{"formula": "titanium niobium nitride (TiNbN2)", "sg": "No. 123", "xc": "DFT-r2SCAN", "D(E) averaged from about 0.2 eV below to about 0.2 eV above EF [states/eV per atom]": 0.460, "average electron speed at the Fermi level [10⁵ m/s]": 7.969}
{"formula": "molybdenum bromide (MoBr3)", "sg": "No. 221", "xc": "DFT (LDA)", "remark": "not the ground state; doubtful", "D(E) averaged from about 0.2 eV below to about 0.2 eV above EF [states/eV per atom]": 1.248, "average electron speed at the Fermi level [10⁵ m/s]": 4.046, "max. atomic spin moment ms [Bohr magnetons]": 0.000}
{"formula": "Pu-Ga compound PuGa2", "sg": "No. 191", "case": "+0.75% biaxial strain in the (11-20) plane", "xc": "WC", "D(E) averaged from about 0.2 eV below to about 0.2 eV above EF [states/eV per atom]": 1.930, "average electron speed at the Fermi level [10⁵ m/s]": 1.474, "spin polarisation of the electronic states near the Fermi level [%]": 68.77, "max. atomic spin moment ms [Bohr magnetons]": 4.980}
{"formula": "Mg2Cu", "sg": "Fm-3m", "xc": "rVV10", "D(E) averaged from about 0.2 eV below to about 0.2 eV above EF [states/eV per atom]": 0.462, "average electron speed at the Fermi level [10⁵ m/s]": 9.535}
{"formula": "iron nickel antimonide (FeNi6Sb)", "sg": "No. 123", "xc": "LDA (VWN)", "D(E) averaged from about 0.2 eV below to about 0.2 eV above EF [states/eV per atom]": 0.752, "spin polarisation of the electronic states near the Fermi level [%]": -45.61, "max. atomic spin moment ms [Bohr magnetons]": 2.858}
{"formula": "MnNi5Ga4", "sg": "P4/mmm", "case": "on the lattice of MnNi5Al4", "xc": "DFT-r2SCAN", "D(E) averaged from about 0.2 eV below to about 0.2 eV above EF [states/eV per atom]": 0.465, "spin polarisation of the electronic states near the Fermi level [%]": -14.49, "max. atomic spin moment ms [Bohr magnetons]": 3.622}
{"formula": "Eu-Ni-Ga compound EuNi2Ga", "sg": "No. 194", "xc": "PBEsol+SOC", "D(E) averaged from about 0.2 eV below to about 0.2 eV above EF [states/eV per atom]": 1.783, "max. atomic spin moment ms [Bohr magnetons]": 6.432, "largest magnitude of the atomic orbital moment μL [Bohr magnetons]": 0.483}
{"formula": "Al2PdIr2FeTi2", "sg": "No. 115", "xc": "DFT (LDA)", "D(E) averaged from about 0.2 eV below to about 0.2 eV above EF [states/eV per atom]": 0.538, "spin polarisation of the electronic states near the Fermi level [%]": 16.43, "max. atomic spin moment ms [Bohr magnetons]": 0.547}
{"formula": "TiCu2Zn", "sg": "P4/mmm", "xc": "SCAN", "D(E) averaged from about 0.2 eV below to about 0.2 eV above EF [states/eV per atom]": 0.802, "average electron speed at the Fermi level [10⁵ m/s]": 4.267}
{"formula": "zinc indium antimonide (Zn2InSb2)", "sg": "No. 139", "xc": "DFT-r2SCAN", "D(E) averaged from about 0.2 eV below to about 0.2 eV above EF [states/eV per atom]": 0.304, "structural energy difference relative to the P-3m1 form [meV atom⁻¹]": 72.77}
{"formula": "Hf2Si3N5", "sg": "No. 139", "xc": "DFT-PBEsol", "D(E) averaged from about 0.2 eV below to about 0.2 eV above EF [states/eV per atom]": 0.231}
{"formula": "Fe-Co compound Fe5Co3", "sg": "No. 139", "xc": "BLYP", "D(E) averaged from about 0.2 eV below to about 0.2 eV above EF [states/eV per atom]": 0.552, "spin polarisation of the electronic states near the Fermi level [%]": -48.33, "max. atomic spin moment ms [Bohr magnetons]": 2.665}
{"formula": "Rh-Cu-Al compound RhCu4Al5", "sg": "No. 12", "case": "+4.5% biaxial strain in the (010) plane, other dimensions held", "xc": "DFT-r2SCAN", "D(E) averaged from about 0.2 eV below to about 0.2 eV above EF [states/eV per atom]": 0.289, "strain energy [meV atom⁻¹]": 50.64, "average in-plane stress (σxx + σyy)/2 (tensile > 0) [GPa]": 11.46}
{"formula": "Sr2IrGe", "sg": "R3m", "xc": "DFT (LDA)", "D(E) averaged from about 0.2 eV below to about 0.2 eV above EF [states/eV per atom]": 0.799, "Voigt–Reuss–Hill shear modulus [GPa]": 9.23, "isotropic Young's modulus in the Voigt–Reuss–Hill (VRH) scheme [GPa]": 25.61, "stiffness matrix element C11 [GPa]": 94.97, "stiffness matrix element C12 [GPa]": 52.90, "stiffness matrix element C13 [GPa]": 16.24}
{"formula": "titanium indium nitride (Ti6In2N)", "sg": "No. 164", "case": "at 4.5 GPa", "xc": "DFT-PBEsol", "D(E) averaged from about 0.2 eV below to about 0.2 eV above EF [states/eV per atom]": 1.171}
{"formula": "Ni-Ag-Cu compound Ni4Ag5Cu", "sg": "No. 123", "xc": "DFT-r2SCAN", "D(E) averaged from about 0.2 eV below to about 0.2 eV above EF [states/eV per atom]": 0.892, "spin polarisation of the electronic states near the Fermi level [%]": -62.17, "max. atomic spin moment ms [Bohr magnetons]": 0.469}
{"formula": "Y-Co compound Y3Co", "sg": "No. 63", "xc": "DFT-PBEsol", "D(E) averaged from about 0.2 eV below to about 0.2 eV above EF [states/eV per atom]": 1.350}
{"formula": "Mn7Ni", "sg": "Pmmm", "case": "+3% biaxial strain in the (001) plane", "xc": "DFT-r2SCAN", "remark": "doubtful", "D(E) averaged from about 0.2 eV below to about 0.2 eV above EF [states/eV per atom]": 0.973, "spin polarisation of the electronic states near the Fermi level [%]": -11.02, "max. atomic spin moment ms [Bohr magnetons]": 2.926}
{"formula": "Sc-Cu-Sn compound Sc2Cu2Sn", "sg": "No. 127", "xc": "DFT-PBEsol", "remark": "doubtful", "D(E) averaged from about 0.2 eV below to about 0.2 eV above EF [states/eV per atom]": 0.478}
{"formula": "IrAlCoCu", "sg": "P3m1", "xc": "DFT-r2SCAN", "D(E) averaged from about 0.2 eV below to about 0.2 eV above EF [states/eV per atom]": 0.741, "average electron speed at the Fermi level [10⁵ m/s]": 3.210, "spin polarisation of the electronic states near the Fermi level [%]": -30.52, "max. atomic spin moment ms [Bohr magnetons]": 1.581}
{"formula": "gallium selenide (GaSe)", "sg": "No. 216", "xc": "DFT-PBEsol", "D(E) averaged from about 0.2 eV below to about 0.2 eV above EF [states/eV per atom]": 0.805, "average electron speed at the Fermi level [10⁵ m/s]": 4.031, "structural energy difference relative to the I4/mmm form [meV atom⁻¹]": 236.0}
{"formula": "yttrium rhodium gallium germanide (YRh2GaGe)", "sg": "No. 129", "xc": "DFT-r2SCAN", "D(E) averaged from about 0.2 eV below to about 0.2 eV above EF [states/eV per atom]": 0.585}
{"formula": "ordered BaZn3.5Cd0.5", "sg": "No. 115", "case": "-1% uniaxial strain along [110]", "xc": "DFT-r2SCAN", "D(E) averaged from about 0.2 eV below to about 0.2 eV above EF [states/eV per atom]": 0.667, "strain energy [meV atom⁻¹]": -0.042, "uniaxial tensile stress (negative in compression) [GPa]": -0.012}
{"formula": "AgHfSiAs", "sg": "No. 129", "xc": "DFT-r2SCAN", "D(E) averaged from about 0.2 eV below to about 0.2 eV above EF [states/eV per atom]": 0.188}